Simulation summary

With ωB97M-V//r²SCAN+rVV10, we obtain for SiH4 adsorbed on Si(100)-(2×1), with one NH2 and one H on each dimer, and every NH2 on the same side of the row (coverage 0.85 per nm², intact) (remark: not checked against measurements) an adsorption energy, negative when adsorption is favourable of -0.25 eV.
Calculations on cleavage fracture along a (0001) sheet of H_i defects in silicon carbide (space group P63mc, no. 186) (4H phase, planar H concentration 12.2 at./nm², i.e. 1 per primitive surface unit cell, electrically neutral cell, plane spacing d = 1.89 Å at the cut, Si termination facing C termination) with r²SCAN (remark: not checked against measurements; may depend on the slab's thickness; the guests by themselves already part the crystal) yield a W_sep(with H) − W_sep(pure) per H atom for rigid cleavage of -3.75 eV.
Calculations on the gas-phase reaction TiCp2Cl2 + H2 → TiCp2HCl + HCl with ωB97M(2)//PBE0-D3(BJ) (remark: not checked against measurements) yield a one-step activation enthalpy at 298 K relative to the separated reactants of 138.6 kJ mol⁻¹.
Calculations on Cl_O in amorphous In-Ga-Zn-O (In:Ga:Zn = 2:3:1) (O site, host distances d(O–Ga) = 1.88, 2.02 Å, d(O–Zn) = 2.12 Å, d(O–In) = 2.22 Å, E_F = E_CBM, μ = ½E(Cl2) and ½E(O2)) with r²SCAN (remark: a learned potential made the glass; not checked against measurements; one site in one model) yield a formation energy at charge +1 of 2.37 eV.
With transition-state theory on rev-vdW-DF2//r²SCAN+rVV10, we obtain for the reaction SiH2I2 → SiH2I* + I* at a full inhibitor layer of butanethiol (bound by BuSH → C4H9* + S* + ½ H2; 2.7 per nm²), less one molecule per cell, on clean W(110) surface (1.48 nm² surface unit cell, gas-phase pressure of 10 Pa) (remark: not checked against measurements; the product can fall back, so it assumes a further step that takes 1 s; with estimated vibrations) a log10(net TOF / s⁻¹) at 250 °C, without competing reactions of 0.4, a log10(net TOF / s⁻¹) at 400 °C, without competing reactions of 0.3 and a log10(net TOF / s⁻¹) at 550 °C, without competing reactions of 0.3.
With rev-vdW-DF2, we obtain for the reaction MoCp(CO)2(NO)* + O* → MoCp(CO)(NO)* + CO2* on Mo(111) (remark: this method missed its lab check; a much lower path may exist; only an estimate, as no saddle converged) an activation barrier from reactants adsorbed at infinite separation of 2.69 eV.
Calculations on the Rh_Al defect in α-alumina (spin-polarized, total moment 2 μB at charge state -2 and 1 μB at charge state -3) with r²SCAN (remark: one charge is never the lowest (negative U); one vibration describes it poorly; from an extrapolated curve; such barriers missed their lab check, and real ones can be far lower) yield a Marcus activation energy for electron capture by the defect in charge state -2 of 0.63 eV and a Marcus activation energy for hole capture by the defect in charge state -3 of 2.14 eV.
With r²SCAN, we obtain for W on Ni's site in MnP-type NiSi (space group Pnma) (remark: not checked against measurements) a V_rel of 9.5 Å³, a dE_f/dε for biaxial strain in the (001) plane, tension positive of -64 meV/% and a dE_f/dε (uniaxial stress ∥ [100], tensile ε > 0) of -74 meV/%.
With PBE0-D3(BJ)//ωB97X-D3(BJ), we obtain for dissociative electron ionisation of an isolated TaH molecule (products: Ta, H⁺, 2 e⁻) (remark: not checked against measurements; a ground state's spin is unsure; an atom's spin-orbit lowering may be too small) a thermochemical onset at 0 K of 15.96 eV.
Calculations on the Mo_i defect in baddeleyite-type hafnium oxide (charge -1, spin 1/2, about C1 symmetry, nucleus: O with 4 Hf at 2.16 to 2.25 Å, 3.04 Å from the atom with the most spin) with r²SCAN on HSE06 geometries (remark: in a test radical the isotropic part was over 25% off the all-electron value) yield a ¹⁷O isotropic hyperfine coupling constant of -32.1 MHz and a ¹⁷O dipolar hyperfine coupling T (A∥ = a_iso + 2T) of -4.45 MHz.
Calculations on the reaction Ti(N(CH3)2)2Cl2(g) + Si3H8(g) → TiSi2(s) + 2 CH3NCH2(g) + SiCl2(g) + 5 H2(g) with optB88-vdW//rev-vdW-DF2 (remark: this method missed its lab check, putting depositions too far uphill) yield a ΔE_elec of reaction of 4.22 eV, a reaction free energy at 200 °C with each gas at 1 bar of 0.28 eV, a reaction free energy at 300 °C with each gas at 1 bar of -0.42 eV and a reaction free energy at 400 °C with each gas at 1 bar of -1.12 eV.
With r²SCAN+rVV10, we obtain for Ti(NMe2)4 adsorbed on AlN(0001), with NH2 on three in four of the top Al atoms and NH3 on the rest (coverage 1.00 per nm², intact) (remark: not checked against measurements; the slab has an unscreened polarization field) an adsorption energy, negative when adsorption is favourable of -0.73 eV.
With B3LYP-D4/C-PCM, we obtain for the third intermediate in the aqueous cleavage of the Sc-O bond of Sc(OH)2(H2O)-OSc(OH)2(H2O) (a cluster model of Sc2O3) by HF2⁻ (3 further explicit waters, etchant at 1 mol/L, a path on which the metal first binds the new group; at this point: with the bond whole and a new group other than water on the metal) a d(Sc–O) for the bond to the leaving group of 2.346 Å.
Calculations on the Cl + Pd system (two neutral atoms in free space) (lowest-energy state found, zero impact parameter, as a function of c.m. collision energy) with scalar-relativistic CCSD(T) (remark: not checked against measurements) yield a distance of closest approach at 1 eV of 1.718 Å, a distance of closest approach at 3 eV of 1.638 Å, a distance of closest approach at 10 eV of 1.475 Å, a distance of closest approach at 30 eV of 1.266 Å, a distance of closest approach at 100 eV of 1.012 Å and a distance of closest approach at 300 eV of 0.796 Å.
With PBE0-D3(BJ) on r²SCAN+rVV10 geometries, we obtain for the reaction Si-CH3 + HCl → Si-Cl + CH4 of one molecule with one Si-CH3 bond in organosilicate glass (SiCOH) with one methyl group to three Si (modelled as Si30C10O55H30) (at one 1.84 Å bond picked as typical, with the attacked Si bonded to 3 O and 1 C, and the leaving C to 3 H and 1 Si at angles of 107°, 113° and 114° to the bond) (remark: not checked against measurements; the glass is a bond-switching model) an energy of the unreacted molecule adjacent to the bond vs. the isolated molecule and guest-free glass of -0.41 eV.
Calculations on V_O near the m-HfO2(001)/a-SiO2 interface (layer: amorphous SiO2, distance from interface 2: 0.6 Å, bonded atoms: 1 Hf + 1 Si) with HISS (remark: one site in one model; not converged with the cell's size; the same calculation in HSE06 missed its lab check) yield an effective U for charge state +1 of -0.85 eV.